## the reaction CH3C(C)C(CH3)CO* → CH2C(C)C(CH3)CO* + H* on Ru(10-15)
optB88-vdW//rev-vdW-DF2 results
remark: not checked against measurements
reaction energy (each species adsorbed separately): -0.50 eV